DFT results

compound & system & functional & result \\
\hline
layered hexagonal (held flat) GaN with Ca on 8.33% of the cation sites and Ti on 8.33% of the cation sites & clamped to the wurtzite phase's (0001) plane at -2% biaxial strain, one quasi-random Ga40Ca4Ti4N48 cell & r2SCAN+rVV10 & mean Bader net atomic charge on gallium 1.66 e; mean Bader net atomic charge on calcium 1.40 e; mean Bader net atomic charge on titanium 2.06 e; mean Bader net atomic charge on nitrogen -1.67 e \\
zinc-blende-type GaN alloyed with Sr and Zr at cation fractions of 12.5% and 12.5%, respectively & 0 GPa, Ga$_{36}$Sr$_6$Zr$_6$N$_{48}$ quasirandom supercell, single configuration & r2SCAN+rVV10 & mean Bader net atomic charge on gallium 1.61 e; mean Bader net atomic charge on zirconium 2.25 e; mean Bader net atomic charge on strontium 1.44 e; mean Bader net atomic charge on nitrogen -1.67 e \\
layered hexagonal phase of GaN containing magnesium at 8.33% and hafnium at 8.33% of the cation sites, constrained to stay flat & in-plane lattice fixed to that of wurtzite (0001) at -2% biaxial strain, one Ga$_{40}$Mg$_4$Hf$_4$N$_{48}$ special quasirandom structure & r2SCAN+rVV10 & mean Bader net atomic charge on gallium 1.68 e; mean Bader net atomic charge on magnesium 1.70 e; mean Bader net atomic charge on hafnium 2.36 e; mean Bader net atomic charge on nitrogen -1.74 e \\
sphalerite-type GaN with P on 2.08% of the anion positions & Ga$_{48}$PN$_{47}$ cell at its equilibrium lattice parameters & r2SCAN+rVV10 & mean Bader net atomic charge on gallium 1.64 e; mean Bader net atomic charge on nitrogen -1.65 e; mean Bader net atomic charge on phosphorus -1.08 e \\
zinc-blende-type GaN alloyed with Mg and Ta at cation fractions of 8.33% and 4.17%, respectively & 0 GPa, Ga$_{42}$Mg$_4$Ta$_2$N$_{48}$ quasirandom supercell, single configuration & r2SCAN+rVV10 & mean Bader net atomic charge on gallium 1.64 e; mean Bader net atomic charge on tantalum 2.50 e; mean Bader net atomic charge on magnesium 1.69 e; mean Bader net atomic charge on nitrogen -1.68 e \\
Sr and Ti co-doped wurtzite GaN (25% and 25% of cation sites, respectively) & 0 GPa, Ga$_{24}$Sr$_{12}$Ti$_{12}$N$_{48}$ quasirandom supercell, single configuration & r2SCAN+rVV10 & mean Bader net atomic charge on gallium 1.61 e; mean Bader net atomic charge on strontium 1.45 e; mean Bader net atomic charge on titanium 1.98 e; mean Bader net atomic charge on nitrogen -1.67 e \\